Computed values

## MgZrSn, (001) film, about 8 Å thick (on the ordered crystal's own axes), with Si for the outermost Sn
LDA results
remark: doubtful
N(E) within ~0.2 eV of EF: 1.255 states/eV per atom

## BaPdIn (C2/m), (001) surface, 11.4 Å film
r2SCAN results
N(E) within ~0.2 eV of EF: 0.582 states/eV per atom

## (10-10) Ru2Cr surface (P63/mmc, no. 194), 10.7 Å film
PBEsol results
N(E) within ~0.2 eV of EF: 0.959 states/eV per atom
spin polarization near the Fermi level: 21.49 %
maximum spin magnetic moment on a single atom: 2.056 Bohr magnetons

## (100) RhCaSb2 surface (P4/nmm, no. 129), 8.6 Å film
r2SCAN results
remark: doubtful
N(E) within ~0.2 eV of EF: 0.279 states/eV per atom

## (100) Pd3PtP surface (C2/m, no. 12), 10.9 Å film
r²SCAN+SOC results
N(E) within ~0.2 eV of EF: 0.511 states/eV per atom

## (001) Ca8PN4 surface (F-43m, no. 216), 5.2 Å film
HSE06 results
N(E) within ~0.2 eV of EF: 0.194 states/eV per atom

## (110) Y4SrSe5 surface (C2/m, no. 12), 7.7 Å film
HSEsol results
N(E) within ~0.2 eV of EF: 0.440 states/eV per atom

## (110) ZrSc4 surface (I4/m, no. 87), 5.1 Å film
HISS results
N(E) within ~0.2 eV of EF: 1.462 states/eV per atom

## SiTe (R-3m, no. 166), free-standing 2D crystal, 2 layers
r²SCAN-L results
N(E) within ~0.2 eV of EF: 0.132 states/eV per atom

## Bi2Sn4P (R-3m, no. 166)
r²SCAN+rVV10 results
N(E) within ~0.2 eV of EF: 0.429 states/eV per atom

## (010) PdIrNb2Si2 surface (Pmc21, no. 26), 22.0 Å film
HSE06 results
N(E) within ~0.2 eV of EF: 0.457 states/eV per atom

## (001) Zn2Zr3O surface (P4132, no. 213), 7.2 Å film
PBEsol results
N(E) within ~0.2 eV of EF: 0.808 states/eV per atom

## (001) Rh4Ir5 surface (Immm, no. 71), 22.8 Å film
OFR2 results
N(E) within ~0.2 eV of EF: 1.147 states/eV per atom

## InTeS (Cmcm, no. 63)
HSE06 results
N(E) within ~0.2 eV of EF: 0.096 states/eV per atom

## MgTiAu4, (010) film, about 9 Å thick ({001} on the underlying tetragonal axes)
vdW-DF-cx results
N(E) within ~0.2 eV of EF: 0.831 states/eV per atom

## Hf2TaC2N (P3m1), (11-20) surface, 4.8 Å film
optB88-vdW results
N(E) within ~0.2 eV of EF: 0.475 states/eV per atom

## Ti3InN (C2/m), (100) surface, 8.9 Å film
PBEsol results
N(E) within ~0.2 eV of EF: 0.959 states/eV per atom

## GaNi2Hf2, thin (101)-oriented layer, about 12 Å thick (on the ordered crystal's own axes), with Fe for the outermost Ni
PBEsol results
N(E) within ~0.2 eV of EF: 0.746 states/eV per atom
spin polarization near the Fermi level: -7.54 %
maximum spin magnetic moment on a single atom: 2.108 Bohr magnetons

## AlLa3O (Cmcm, no. 63)
PBEsol results
N(E) within ~0.2 eV of EF: 0.890 states/eV per atom
shear modulus (VRH average): 28.67 GPa
Hill-averaged Young's modulus: 74.38 GPa
Hill-averaged Poisson ratio: 0.297
vL (polycrystal): 4.006 km/s
transverse elastic wave velocity in the polycrystal: 2.151 km/s

## (010) SnCuBa surface (C2/m, no. 12), 8.7 Å film
HSE06 results
N(E) within ~0.2 eV of EF: 0.313 states/eV per atom

## (100) ZnPt5Sc2 surface (Pbam, no. 55), 5.6 Å film
HSE06 results
N(E) within ~0.2 eV of EF: 0.332 states/eV per atom

## HfSeTe (Pm, no. 6), free-standing 2D crystal, 1 layer
r²SCAN+rVV10+SOC results
N(E) within ~0.2 eV of EF: 0.122 states/eV per atom

## Co2CuAl3 (P4/mmm)
LDA results
N(E) within ~0.2 eV of EF: 0.405 states/eV per atom

## Y3C, thin (11-20)-oriented layer, about 7 Å thick, with Lu for the outermost Y
PBEsol results
N(E) within ~0.2 eV of EF: 0.941 states/eV per atom